Q: What does DFT (PBEsol) give for Ga substituting for Si in BaSi2 (P4332) (1 in 16) (remark: doubtful)?
A: The energy of substitution is -0.16 eV.

Q: What does rVV10 give for Sn substituting for In in Bi2Te3-type In2Te3 (R-3m) (1 in 14)?
A: The energy of substitution is 0.06 eV.

Q: What does N12 give for a substitutional Pb impurity at the Ti site (Pb_Ti) in hexagonal Ti2AlN (P6_3/mmc) (1 out of 16)?
A: The energy of substitution is 4.93 eV.

Q: What does PET-OMat-S (machine-learned potential) give for a substitutional vanadium impurity at the Nb site in orthorhombic NbAu (Cmme) (1 out of 16)?
A: The energy of substitution is 0.34 eV.

Task: estimate the rVV10 result for a substitutional Cd impurity at the Sc site (Cd_Sc) (site 2 of 2) in triclinic Sc2BiSbTe6 (P1) (1 out of 6).
Answer: energy of substitution 2.78 eV

Q: What does PBEsol+D3(BJ) give for In substituting for Ge (site 2 of 2) in SnGe3O8 (C2) (1 in 6) (remark: doubtful: it includes the strain energy of another functional's geometry)?
A: The energy of substitution is 3.35 eV.

Task: estimate the r2SCAN meta-GGA result for a substitutional Ge impurity at the Bi site (Ge_Bi) in β-KP2BiSe6 (1 out of 4).
Answer: energy of substitution 1.50 eV

Task: estimate the DFT (PBEsol) result for a substitutional Sb impurity at the P site (Sb_P) (site 2 of 4) in monoclinic In2GaP2As (Cm) (1 out of 12).
Answer: energy of substitution 0.73 eV

Task: estimate the PET-OMAD-S (machine-learned potential) result for a substitutional Al impurity at the Ti site (Al_Ti) in TiN (titanium nitride) (1 out of 16).
Answer: energy of substitution 1.65 eV

Task: estimate the rVV10 result for Te substituting for Se in Pb4S3Se (Pmmm) (1 in 4).
Answer: energy of substitution 0.68 eV

Q: What does HSE06 hybrid DFT give for a substitutional Pb impurity at the Sb site (Pb_Sb) in rhombohedral Cs3SbTe3 (R3m) (1 out of 4)?
A: The energy of substitution is 0.55 eV.

Q: What does r2SCAN meta-GGA give for a substitutional Ga impurity at the Ge site (Ga_Ge) in cubic Ca3Ru4Ge4 (I-43m) (1 out of 12)?
A: The energy of substitution is 0.52 eV.

Task: estimate the r2SCAN+D3(BJ)-ATM result for Br substituting for Se (site 5 of 5) in Zr2Sn3S5Se5 (P3m1) (1 in 15) (remark: doubtful: it includes the strain energy of another functional's geometry).
Answer: energy of substitution -0.33 eV

Q: What does r2SCAN meta-GGA give for Mo substituting for Ta in TaC (P63/mmc) (1 in 18)?
A: The energy of substitution is 0.96 eV.

Task: estimate the MACE-MPA-0 (machine-learned potential) result for Mn substituting for Sb in LaYSbTe (R3m) (1 in 7).
Answer: energy of substitution 3.96 eV

Task: estimate the DFT (PBEsol) result for Sc substituting for Zr in ZrTa3C4 (Pmmm) (1 in 4).
Answer: energy of substitution -0.08 eV

Q: What does r2SCAN+SOC give for a substitutional La impurity at the Ba site (La_Ba) in rhombohedral BaCu (R-3m) (1 out of 14) (remark: doubtful: it includes the strain energy of another functional's geometry)?
A: The energy of substitution is 0.03 eV.

Q: What does PET-OMat-S (machine-learned potential) give for a substitutional In impurity at the vanadium site (In_V) in C15 TaV2 (Fd-3m) (1 out of 16)?
A: The energy of substitution is 1.21 eV.

Task: estimate the r2SCAN meta-GGA result for Ru substituting for Ir in LaIrO4 (P21/c) (1 in 4) (remark: doubtful: the cells may be in different spin or electronic states, so their differences needn't come from the stated change).
Answer: energy of substitution -1.65 eV

Task: estimate the PET-OMat-S (machine-learned potential) result for a substitutional Cd impurity at the Ag site (Cd_Ag) in tetragonal Ba2AgZn4Al3 (P-4m2) (1 out of 4).
Answer: energy of substitution -0.03 eV

Task: estimate the r2SCAN meta-GGA result for a substitutional Sb impurity at the Sn site (Sb_Sn) in hexagonal Zr5Sn3 (P6_3/mcm) (1 out of 12).
Answer: energy of substitution -0.46 eV

Q: What does AM05 give for Cd substituting for Cu in Mg2IrCuO6 (R3) (1 in 4) (remark: doubtful: it includes the strain energy of another functional's geometry)?
A: The energy of substitution is -0.44 eV.

Q: What does r2SCAN+rVV10+SOC give for Sn substituting for Si (4-fold site) in Mo2CoNiSi2 (R3m) (1 in 8) (remark: doubtful: it includes the strain energy of another functional's geometry)?
A: The energy of substitution is 0.79 eV.

Task: estimate the DFT (PBEsol) result for a substitutional Si impurity at the As site (Si_As) (site 2 of 3) in tetragonal Sr2MnCu3As4 (P-4m2) (1 out of 16) (remark: not the ground state).
Answer: energy of substitution 0.30 eV

Task: estimate the optB88-vdW result for a substitutional Se impurity at the Mo site (Se_Mo) in 3R-molybdenum disulfide (1 out of 12) (remark: doubtful: it includes the strain energy of another functional's geometry).
Answer: energy of substitution 6.32 eV

Q: What does DFT-LDA give for a substitutional In impurity at the Sn site (In_Sn) (site 1 of 3) in monoclinic Pb4Sn3S5Se2 (Cm) (1 out of 9)?
A: The energy of substitution is 0.10 eV.

Task: estimate the AM05 result for a substitutional Cl impurity at the F site (Cl_F) in rhombohedral SrMnF6 (R-3m) (1 out of 24) (remark: doubtful: it includes the strain energy of another functional's geometry).
Answer: energy of substitution 2.56 eV

Task: estimate the DFT (PBEsol) result for a substitutional As impurity at the Si site (As_Si) in orthorhombic Ge8SiC (Imm2) (1 out of 5).
Answer: energy of substitution 0.23 eV

Q: What does r2SCAN+SOC give for a substitutional S impurity at the As site (S_As) in trigonal In2Ga4As3Sb3 (P31m) (1 out of 9) (remark: doubtful: it includes the strain energy of another functional's geometry)?
A: The energy of substitution is 0.16 eV.

Task: estimate the vdW-DF2 result for a substitutional In impurity at the Ge site (In_Ge) (6-fold site) in monoclinic SrGe2O5 (C2/c) (1 out of 8) (remark: doubtful: it includes the strain energy of another functional's geometry).
Answer: energy of substitution 1.15 eV

Q: What does r2SCAN meta-GGA give for Cd substituting for Ag in Ag2GeS3 (Cm) (1 in 12)?
A: The energy of substitution is -0.24 eV.

Q: What does DFT (PBEsol) give for a substitutional Zn impurity at the Mg site (Zn_Mg) in cubic SrCa3Mg (Pm-3m) (1 out of 6)?
A: The energy of substitution is -0.04 eV.